We ran r²SCAN on the point defect Ga_{Cd} (site 1 of 3) in ordered CdS0.75Se0.25 (Pmn2_1, No. 31) (1 out of 16) and found that its calculated widest gap in the density of states around E_F is 1.378 eV and its calculated HOMO-LUMO gap is 0.000 eV.
We ran GGA-PBEsol on Mg3Y2 (P4/mmm, No. 123) and found that its elastic stiffness c33 is 63.38 GPa, its elastic stiffness c44 is 41.74 GPa, its polycrystalline Poisson's ratio ν (Hill average) is 0.245, its longitudinal wave speed c_L in a polycrystal is 4.933 km s⁻¹, its shear sound speed (polycrystalline) is 2.868 km s⁻¹ and its Θ_D (elastic) is 320.8 K.
When HoCrO4 (I41/amd) is calculated with GGA-PBEsol (remark: doubtful), the maximum atom-resolved spin moment is 3.683 Bohr magnetons.
We ran GGA-PBEsol on the neutral point defect Va_{V} in GaRh2V (I4/mmm, No. 139) (32-atom host supercell, chemical potentials taken from the elemental phases) and found that its defect formation energy is 1.89 eV.
When the neutral point defect Na_{i} in NaS7SiY3 (P6_3, No. 173) (24-atom host supercell) is calculated with SCAN, the calculated widest gap in the density of states around E_F is 2.085 eV and the calculated HOMO-LUMO gap is 0.166 eV.
We ran r²SCAN on SSe3SnTi (Pm, No. 6) (remark: doubtful: it includes the strain energy of another functional's geometry) and found that its E_form is -0.84 eV atom⁻¹.
We ran optB86b-vdW on a (10-11) film of Al (about 11 Å thick, with In for the outermost Al) and found that its calculated band gap E_g is 0.00 eV.
When the (101) surface plane of NbRh (P4/mmm, No. 123) (d_slab = 6.8 Å) is calculated with PBEsol+DMFT, the largest long-lived d-shell local moment in the paramagnetic state is 0.209 Bohr magnetons, the maximum equal-time d-shell moment is 1.783 Bohr magnetons and the quasi-particle mass in units of the bare band mass is 1.165.